Calculated properties

Crystal; Symmetry; Functional; Result
SrAuScS3; P21/m; DFT-r2SCAN; "average phonon frequency 181 cm^-1; Debye characteristic temperature from the first moment of the phonon spectrum 348 K; widest gap in the phonon density of states 0 cm^-1; energy of zero-point lattice vibrations 33.7 meV per atom; isochoric specific heat capacity (298 K) 0.326 J/g·K"
monoclinic Mn3AgO8; C2/m; r2SCAN+U; "average phonon frequency 366 cm^-1; Debye characteristic temperature from the first moment of the phonon spectrum 703 K; widest gap in the phonon density of states 153 cm^-1; energy of zero-point lattice vibrations 68.2 meV per atom; isochoric specific heat capacity (298 K) 0.564 J/g·K"
rhombohedral LiMn3H6Se8O24; R-3; r2SCAN+U; "centroid of the Li-projected phonon DOS 289 cm^-1; centroid of the Mn-projected phonon DOS 277 cm^-1; centroid of the H-projected phonon DOS 1621 cm^-1; centroid of the Se-projected phonon DOS 242 cm^-1; centroid of the O-projected phonon DOS 436 cm^-1"
monoclinic AlBiS3; P2_1/c; r2SCAN+rVV10; "centroid of the Bi-projected phonon DOS 77 cm^-1; centroid of the Al-projected phonon DOS 294 cm^-1; centroid of the S-projected phonon DOS 242 cm^-1"